Calculated properties

AgMgGaSe$_{3}$ in Cm, monoclinic; HSE06; calculated least direct gap: 1.36 eV